Calculated properties

At the r2SCAN level, MgP (space group P6̄2m) shows a mass density of 2.464 g/cc, an average distance from each atom to its closest neighbor of 2.552 Å, a lattice constant a of 6.926 Å, a lattice parameter c of 5.380 Å and an average nearest-neighbor distance at the 6-coordinate Mg site of 2.678 Å.